Simulation summary

Ni_4 cluster supported on a WSe₂ monolayer, most stable configuration found, no reaction with the surface
functional: HSE06+D3(BJ)//r2SCAN+rVV10
remark: the same calculation in r2SCAN+rVV10 missed its lab check; rests on an intact structure that is metastable against reacting with the surface
binding energy per atom against isolated adatoms (positive if bound): 0.17 eV
binding energy per atom against free atoms (positive if bound): 2.09 eV
energy to split into adsorbed clusters of 2 and 2 atoms: 1.12 eV

Rh_4/α-cristobalite SiO₂(101), F coverage 4.9 per nm², most stable configuration found, no reaction with the surface
functional: r2SCAN+rVV10
remark: this method missed its lab check; an atom lies within the surface; rests on an intact structure that is metastable against reacting with the surface
binding energy per atom against isolated adatoms (positive if bound): 1.78 eV
energy to detach one atom as an isolated adatom: 3.15 eV